Computed values

Q: What does SOGGA give for SnScMg2 (space group P4/mmm)?
A: The elastic constant C13 is 29.86 GPa, the elastic constant C33 is 110.8 GPa, the elastic constant C44 is 52.95 GPa, the Poisson's ratio (Hill average) is 0.200, the longitudinal speed of sound in a polycrystal is 5.442 km/s and the transverse speed of sound in a polycrystal is 3.331 km/s.

Task: estimate the r²SCAN result for FeCaSrBaSe6 (space group F-43m).
Answer: density of states within about 0.2 eV of the Fermi level 0.518 states/eV per atom, spin polarisation near the Fermi level 8.76 % and largest spin moment on one atom 3.079 μB

Q: What does Stillinger-Weber (force field) give for Hg2CdS3 (space group Cmc2_1)?
A: The volume is 25 Å³/atom.

Task: estimate the r²SCAN result for Hf2Sn (space group I4/mmm).
Answer: volume 22 Å³/atom

Task: estimate the HSE06 result for Ge5S2Se2Te (space group R3m).
Answer: calculated smallest direct gap 0.513 eV

Task: estimate the PBEsol result for CuScSe2 (space group Pnma) (remark: doubtful).
Answer: static permittivity 21

Q: What does PBEsol give for Na3TeF (space group Pm-3m) (remark: without LO-TO splitting)?
A: The top optical phonon is 243 cm-1.

Task: estimate the SevenNet-0 (machine-learned potential) result for LaLiS2 (space group P-3m1).
Answer: elastic constant C11 68.18 GPa, elastic constant C12 29.58 GPa, elastic constant C13 9.29 GPa, elastic constant C33 73.89 GPa and elastic constant C44 -2.00 GPa

Q: What does r2SCAN+D3(BJ) give for ScI3 (space group R-3) (biaxially strained by -1.5% in the (0001) plane)?
A: The lattice constant a is 7.082 Å, the lattice constant c is 20.63 Å, the density is 4.733 g/cm³, the mean distance to the nearest neighbour is 2.873 Å, the shortest distance from I to its first shell of neighbours is 2.873 Å and the longest distance from I to its first shell of neighbours is 2.873 Å.
As measured, unstrained ScI3 (BiI3 type, R-3) has a = 7.149, c = 20.401 Å. As measured, unstrained ScI3 (R-3) has a density of 4.65 g/cm³.

Q: What does PBEsol+D3(BJ) give for Ba8Ge2AsP (space group I4/mmm) (remark: doubtful: it includes the strain energy of another functional's geometry)?
A: The energy of formation is -0.7 eV/atom.

Q: What does HSE06+D3(BJ) give for VCu2S4 (space group P-42m) (remark: without LO-TO splitting)?
A: The top optical phonon is 486 cm-1.

Q: What does mBJ give for Cu2LuLaO2S2 (space group P4mm) (remark: doubtful)?
A: The mean electron mass is 1.06 m_e.

Q: What does HSE06 give for BiIn2SbS6 (space group Pmn2_1) (biaxially strained by -0.75% in the (100) plane)?
A: The lattice constant a is 3.897 Å, the lattice constant b is 9.310 Å, the lattice constant c is 13.53 Å, the density is 5.092 g/cm³, the mean distance to the nearest neighbour is 2.551 Å and the shortest distance from S to its first shell of neighbours is 2.467 Å.

Q: What does SCAN+rVV10 give for AlMoTi2 (space group P4_2/mmc) (remark: doubtful: it includes the strain energy of another functional's geometry)?
A: The energy of formation is -0.2 eV/atom.

Q: What does OFR2 give for Hf2CSn MAX phase (space group P63/mmc)?
A: The density of states within about 0.2 eV of the Fermi level is 0.376 states/eV per atom.

Q: What does PET-MAD-S 1.6 (machine-learned potential) give for rutile SnO2 (space group P4_2/mnm)?
A: The lowest optical phonon at the zone centre (negative if imaginary) is 116.6 cm⁻¹.

Task: estimate the sX-LDA result for KCaBN2 (space group I-4m2).
Answer: calculated band gap 1.8 eV

Q: What does DD-RSH-CAM give for LaBaNaCl6 (space group P3) (lattice fixed to that of NaBaLaBr6)?
A: The calculated band gap is 7.8 eV.

Task: estimate the r²SCAN result for AlAgS2 (space group P-4m2).
Answer: density 3.910 g/cm³, mean distance to the nearest neighbour 2.341 Å, lattice constant a 3.727 Å, lattice constant c 6.084 Å and mean distance from the S site to its 4 nearest neighbours 2.412 Å
In experiments on AlAgS2 (chalcopyrite, I-42d), the density is 3.94 g/cm³.

Task: estimate the r²SCAN result for Hg3ZnTe4 (space group Pm) (-2.4% uniaxial strain along [100]).
Answer: volume 33 Å³/atom

Task: estimate the AM05 result for RhNaF6 (space group R-3) (biaxially strained by -0.8% in the (0001) plane).
Answer: volume 15 Å³/atom

Q: What does r²SCAN give for Ni3Mo (space group Pm-3n)?
A: The bulk modulus is 248 GPa.

Q: What does HSE06 give for NbAl2KO6 (space group C2/m)?
A: The calculated smallest direct gap is 4.873 eV.

Q: What does MS2 give for HgCu2SiSe3S (space group Cm) (remark: doubtful: it includes the strain energy of another functional's geometry)?
A: The energy of formation is -0.3 eV/atom.